Calculated properties

At the DFT-r2SCAN level, LiBa2GaO4 [P21/m] shows a magnitude of the Ga quadrupole coupling constant of 10.0 MHz and a highest pure quadrupole resonance frequency of gallium of 5.02 MHz.

According to DFT-r2SCAN, tetragonal La$_{2}$Ru [P4$_{2}$/mnm, no. 136] has a magnitude of the Ru quadrupole coupling constant of 24.0 MHz and a highest pure quadrupole resonance frequency of ruthenium of 6.88 MHz.

At the DFT-r2SCAN level, hexagonal Ba$_{3}$SrNb$_{2}$O$_{9}$ [P6$_{3}$/mmc, no. 194] shows a magnitude of the Nb quadrupole coupling constant of 43.5 MHz and a highest pure quadrupole resonance frequency of niobium of 7.26 MHz.

At the DFT-r2SCAN level, orthorhombic AuGeS [Amm2, no. 38] shows a magnitude of the S quadrupole coupling constant of 12.4 MHz and a highest pure quadrupole resonance frequency of sulfur of 6.42 MHz.

At the DFT-r2SCAN level, tetragonal VCu$_{3}$Zn$_{2}$ [P4/mmm, no. 123] shows a magnitude of the Zn quadrupole coupling constant of 2.74 MHz and a highest pure quadrupole resonance frequency of zinc of 0.822 MHz.

At the DFT-r2SCAN level, rhombohedral SrCa$_{2}$Pd$_{6}$PtB$_{2}$ [R$\bar{3}$m, no. 166] shows a magnitude of the Ca quadrupole coupling constant of 0.288 MHz, a highest pure quadrupole resonance frequency of calcium of 0.062 MHz, a Pd-site V$_{zz}$ of -9.57 ×10²¹ V/m², an EFG asymmetry parameter η at the Pd site of 0.67, a magnitude of the Pd quadrupole coupling constant of 153 MHz and a highest pure quadrupole resonance frequency of palladium of 42.7 MHz.

At the r2SCAN+U level, monoclinic KMnAmWO$_{6}$ [P2$_{1}$, no. 4] shows a magnitude of the Mn quadrupole coupling constant of 5.04 MHz, a highest pure quadrupole resonance frequency of manganese of 1.41 MHz, a W-site V$_{zz}$ of 4.95 ×10²¹ V/m² and an EFG asymmetry parameter η at the W site of 0.32.

At the r2SCAN+U level, TiTaO4 [I41md] shows a magnitude of the Ta quadrupole coupling constant of 816 MHz and a highest pure quadrupole resonance frequency of tantalum of 172 MHz.